r²SCAN gives ordered Sn0.5Si0.5O2 (I4_1/amd) a shear modulus of 98 GPa and a Young's modulus of 256 GPa.

r²SCAN+U predicts that Rb3Mo2O8 (C2/c) has a shear modulus of 8 GPa and a Young's modulus of 22 GPa.

r²SCAN predicts that Ba3Co4Al17 (Cmmm) has a shear modulus of 53 GPa and a Young's modulus of 127 GPa.

r²SCAN predicts that ErPt (P6_3/mmc) has a shear modulus of 42 GPa and a Young's modulus of 111 GPa.